Simulation summary

At the DFT-LDA level, Zr2SnSe6 (No. 162) (remark: doubtful: it includes the strain energy of another functional's geometry) shows a formation energy of -0.94 eV per atom.

According to HSE06 hybrid DFT, Zr4TiIn5 (P4/mmm) (remark: doubtful: it includes the strain energy of another functional's geometry) has a formation energy of -0.38 eV per atom.